Relaxed structures from a DFT study of Sc on Al's site next to interstitial N in AlN (P63mc)

They can include metastable forms, forms that only their symmetry keeps from distorting, and reference structures, such as a clean host or a free molecule. Many lattices were held, and may come from another functional. Learned potentials proposed many of the starting structures, and made any amorphous part.

A supercell with the defect (35 Al, 37 N and 1 Sc atoms, charge -1), relaxed in r2SCAN:
73
Lattice="-7.7678 -2.6908 -4.9789 7.7678 2.6908 -4.9789 4.6607 -8.0725 4.9789" pbc="T T T"
N 1.594 -0.899 -8.074
N -1.378 -0.8 -8.134
Al 0.044 -1.782 -7.449
N -2.521 -2.311 -5.651
N -1.473 -4.622 -5.558
N 1.55 -4.492 -5.57
N 4.64 -4.468 -5.563
N 0.116 -1.764 -5.562
N 3.118 -1.809 -5.581
N 4.675 0.896 -5.536
Al 1.547 -6.282 -4.973
Al 4.624 -6.265 -4.978
Al -0.013 -3.567 -4.998
Al 3.085 -3.591 -4.971
Al -1.508 -0.873 -5.009
Al 1.606 -0.881 -4.966
Al 4.666 -0.928 -5.006
Al 6.265 1.817 -5.013
Al -3.048 -3.827 -4.918
N 4.655 -1.104 -3.163
N -4.672 -6.293 -3.082
N -1.576 -6.264 -3.071
N 1.54 -6.299 -3.069
N 4.673 -6.249 -3.09
N 0.001 -3.587 -3.092
N 3.081 -3.631 -3.073
N 6.217 -3.606 -3.076
N -1.549 -0.898 -3.079
N 1.575 -0.888 -3.062
N 7.764 -0.894 -3.07
N 7.744 -6.281 -3.044
N -3.112 -3.618 -3.045
Sc 4.678 0.903 -2.566
Al -3.115 -7.172 -2.481
Al -0.035 -7.173 -2.461
Al 3.133 -7.15 -2.47
Al 6.196 -7.188 -2.489
Al -4.665 -4.505 -2.482
Al -1.539 -4.484 -2.485
Al 1.534 -4.506 -2.486
Al 4.665 -4.478 -2.482
Al 7.765 -4.48 -2.487
Al -3.106 -1.8 -2.507
Al 0.01 -1.795 -2.51
Al 3.108 -1.843 -2.491
Al 6.215 -1.822 -2.462
Al 9.311 -1.808 -2.489
N 1.392 -9.103 -0.676
N -1.594 -9.857 -0.582
N 6.221 -7.179 -0.606
N 3.184 -7.098 -0.588
N -0.097 -7.048 -0.579
N 1.546 -4.5 -0.589
N 4.679 -4.478 -0.581
N 7.797 -4.501 -0.61
N 10.861 -4.467 -0.616
N -1.542 -4.449 -0.608
N 0.03 -1.799 -0.617
N 3.106 -1.837 -0.585
Al 1.553 -6.316 -0.02
Al 4.696 -6.259 0.015
Al 7.752 -6.27 -0.032
Al -1.607 -6.207 0.019
Al 6.257 -3.655 0.022
Al 0.007 -3.583 0.005
Al 3.095 -3.63 0.001
Al 1.572 -0.896 -0.004
Al -0.181 -8.808 0.065
N 7.589 -6.189 1.812
N 1.54 -6.286 1.884
N 4.628 -6.27 1.91
Al 3.087 -7.175 2.47
Al 6.177 -7.156 2.49

A supercell with the defect (35 Al, 37 N and 1 Sc atoms, charge -1), relaxed in HSE06:
73
Lattice="-7.7678 -2.6908 -4.9789 7.7678 2.6908 -4.9789 4.6607 -8.0725 4.9789" pbc="T T T"
N 1.594 -0.899 -8.074
N -1.381 -0.802 -8.134
Al 0.043 -1.781 -7.45
N -1.474 -4.62 -5.558
N 1.549 -4.492 -5.57
N 4.64 -4.468 -5.563
N -2.528 -2.305 -5.649
N 0.115 -1.763 -5.562
N 3.118 -1.809 -5.581
N 4.675 0.897 -5.537
Al 1.547 -6.282 -4.973
Al 4.624 -6.265 -4.979
Al -0.014 -3.566 -4.999
Al 3.085 -3.592 -4.971
Al -1.505 -0.872 -5.007
Al 1.607 -0.881 -4.966
Al 4.666 -0.928 -5.008
Al 6.265 1.817 -5.014
Al -3.047 -3.824 -4.918
N 4.654 -1.1 -3.163
N -4.672 -6.293 -3.082
N -1.576 -6.264 -3.071
N 1.54 -6.3 -3.069
N 4.673 -6.249 -3.09
N 0.001 -3.587 -3.092
N 3.081 -3.631 -3.073
N 6.217 -3.605 -3.076
N -1.549 -0.898 -3.078
N 1.575 -0.888 -3.062
N 7.764 -0.894 -3.07
N 7.744 -6.281 -3.043
N -3.111 -3.618 -3.044
Sc 4.678 0.903 -2.562
Al -3.115 -7.172 -2.482
Al -0.035 -7.175 -2.461
Al 3.133 -7.152 -2.471
Al 6.196 -7.188 -2.489
Al -4.665 -4.505 -2.482
Al -1.538 -4.485 -2.485
Al 1.534 -4.507 -2.486
Al 4.665 -4.478 -2.483
Al 7.765 -4.48 -2.488
Al -3.106 -1.8 -2.507
Al 0.011 -1.796 -2.51
Al 3.108 -1.844 -2.491
Al 6.214 -1.82 -2.463
Al 9.311 -1.808 -2.489
N 1.394 -9.111 -0.675
N -1.594 -9.857 -0.582
N 6.221 -7.179 -0.606
N 3.185 -7.099 -0.587
N -0.097 -7.049 -0.578
N 1.546 -4.501 -0.589
N 4.679 -4.477 -0.582
N 7.797 -4.501 -0.61
N 10.861 -4.467 -0.616
N -1.542 -4.449 -0.608
N 0.03 -1.799 -0.617
N 3.106 -1.837 -0.585
Al 1.553 -6.318 -0.021
Al 4.696 -6.258 0.014
Al 7.752 -6.27 -0.033
Al -1.607 -6.207 0.019
Al 6.257 -3.655 0.022
Al 0.007 -3.583 0.005
Al 3.095 -3.63 0
Al 1.571 -0.896 -0.005
Al -0.178 -8.808 0.065
N 7.592 -6.192 1.812
N 1.54 -6.286 1.884
N 4.628 -6.27 1.91
Al 3.087 -7.174 2.469
Al 6.176 -7.156 2.49

A supercell with the defect (35 Al, 37 N and 1 Sc atoms, charge -1), relaxed in PBEsol:
73
Lattice="-7.7678 -2.6908 -4.9789 7.7678 2.6908 -4.9789 4.6607 -8.0725 4.9789" pbc="T T T"
N 1.59 -0.901 -8.073
N -1.385 -0.804 -8.135
Al 0.039 -1.784 -7.446
N -2.521 -2.306 -5.667
N -1.473 -4.619 -5.555
N 1.548 -4.491 -5.569
N 4.64 -4.468 -5.561
N 0.118 -1.761 -5.558
N 3.12 -1.809 -5.581
N 4.677 0.897 -5.539
Al 1.547 -6.28 -4.971
Al 4.622 -6.265 -4.977
Al -0.015 -3.563 -4.998
Al 3.085 -3.591 -4.969
Al -1.5 -0.869 -5.009
Al 1.612 -0.878 -4.963
Al 4.667 -0.926 -5.01
Al 6.264 1.816 -5.017
Al -3.05 -3.825 -4.919
N 4.654 -1.098 -3.164
N -4.671 -6.294 -3.081
N -1.574 -6.265 -3.068
N 1.539 -6.3 -3.067
N 4.67 -6.25 -3.088
N 0.001 -3.586 -3.093
N 3.08 -3.631 -3.071
N 6.216 -3.602 -3.073
N -1.55 -0.899 -3.081
N 1.575 -0.888 -3.06
N 7.764 -0.894 -3.068
N 7.745 -6.283 -3.043
N -3.112 -3.615 -3.045
Sc 4.676 0.902 -2.579
Al -3.113 -7.172 -2.48
Al -0.031 -7.178 -2.457
Al 3.128 -7.154 -2.468
Al 6.192 -7.191 -2.49
Al -4.667 -4.506 -2.483
Al -1.537 -4.484 -2.487
Al 1.532 -4.507 -2.484
Al 4.664 -4.477 -2.481
Al 7.765 -4.479 -2.49
Al -3.106 -1.8 -2.507
Al 0.01 -1.796 -2.512
Al 3.108 -1.842 -2.489
Al 6.213 -1.815 -2.459
Al 9.311 -1.809 -2.488
N 1.394 -9.104 -0.692
N -1.597 -9.86 -0.58
N 6.222 -7.179 -0.606
N 3.189 -7.098 -0.584
N -0.098 -7.049 -0.575
N 1.546 -4.503 -0.587
N 4.68 -4.475 -0.58
N 7.799 -4.5 -0.611
N 10.859 -4.467 -0.617
N -1.54 -4.447 -0.609
N 0.029 -1.801 -0.618
N 3.103 -1.837 -0.584
Al 1.554 -6.321 -0.021
Al 4.702 -6.256 0.017
Al 7.755 -6.27 -0.036
Al -1.61 -6.205 0.021
Al 6.259 -3.656 0.024
Al 0.008 -3.584 0.006
Al 3.095 -3.632 0.001
Al 1.568 -0.898 -0.004
Al -0.182 -8.811 0.064
N 7.594 -6.193 1.81
N 1.54 -6.286 1.883
N 4.63 -6.27 1.913
Al 3.086 -7.175 2.468
Al 6.179 -7.158 2.493

A supercell with the defect (35 Al, 37 N and 1 Sc atoms, charge -1), relaxed in RPBE:
73
Lattice="-7.7678 -2.6908 -4.9789 7.7678 2.6908 -4.9789 4.6607 -8.0725 4.9789" pbc="T T T"
N 1.592 -0.901 -8.074
N -1.379 -0.801 -8.138
Al 0.041 -1.783 -7.447
N -2.515 -2.311 -5.661
N -1.471 -4.623 -5.555
N 1.548 -4.491 -5.569
N 4.639 -4.468 -5.561
N 0.12 -1.76 -5.558
N 3.119 -1.81 -5.581
N 4.677 0.897 -5.538
Al 1.547 -6.281 -4.971
Al 4.622 -6.265 -4.978
Al -0.015 -3.563 -4.999
Al 3.084 -3.591 -4.969
Al -1.499 -0.868 -5.008
Al 1.613 -0.878 -4.962
Al 4.667 -0.927 -5.012
Al 6.266 1.817 -5.019
Al -3.05 -3.829 -4.917
N 4.654 -1.103 -3.165
N -4.672 -6.294 -3.081
N -1.575 -6.264 -3.068
N 1.539 -6.302 -3.067
N 4.671 -6.249 -3.089
N 0.001 -3.586 -3.094
N 3.079 -3.633 -3.071
N 6.216 -3.604 -3.073
N -1.549 -0.899 -3.079
N 1.576 -0.887 -3.059
N 7.763 -0.893 -3.067
N 7.746 -6.284 -3.041
N -3.113 -3.615 -3.043
Sc 4.676 0.902 -2.578
Al -3.115 -7.172 -2.48
Al -0.034 -7.177 -2.457
Al 3.13 -7.152 -2.468
Al 6.193 -7.191 -2.491
Al -4.667 -4.506 -2.483
Al -1.537 -4.484 -2.488
Al 1.531 -4.508 -2.484
Al 4.664 -4.477 -2.481
Al 7.765 -4.48 -2.49
Al -3.105 -1.8 -2.507
Al 0.011 -1.796 -2.513
Al 3.107 -1.844 -2.489
Al 6.213 -1.817 -2.459
Al 9.31 -1.809 -2.489
N 1.393 -9.097 -0.686
N -1.596 -9.861 -0.581
N 6.222 -7.179 -0.607
N 3.19 -7.096 -0.584
N -0.1 -7.046 -0.575
N 1.545 -4.503 -0.587
N 4.68 -4.475 -0.58
N 7.8 -4.501 -0.612
N 10.859 -4.466 -0.617
N -1.539 -4.446 -0.61
N 0.03 -1.801 -0.619
N 3.103 -1.837 -0.584
Al 1.554 -6.322 -0.022
Al 4.702 -6.255 0.018
Al 7.754 -6.27 -0.038
Al -1.612 -6.204 0.022
Al 6.259 -3.659 0.025
Al 0.008 -3.583 0.006
Al 3.094 -3.632 0.001
Al 1.569 -0.898 -0.005
Al -0.185 -8.81 0.067
N 7.588 -6.191 1.808
N 1.539 -6.286 1.882
N 4.628 -6.27 1.913
Al 3.085 -7.174 2.468
Al 6.176 -7.157 2.493
